Computed values

Sn3SSe5 (#8), ultrathin sheet, N = 2 layers / r2SCAN+D3(BJ) / cleavage energy Ecl: 0.30 J/m²
NbWS4 (#8), ultrathin sheet, 1-layer-thick film / PBE+D3(BJ) / cleavage energy Ecl: 0.59 J/m²